DFT results

GGA-PBE predicts that the sodium lanthanum tin oxide NaLaSn2O6 [P4/mmm, no. 123] (9 GPa) (remark: doubtful) has a lattice constant a of 3.982 Å, a c-axis lattice parameter of 8.096 Å, a mean nearest-neighbour (NN) spacing of 2.153 Å and a mean distance d_avg of the 6 nearest atoms from the Sn site of 2.016 Å.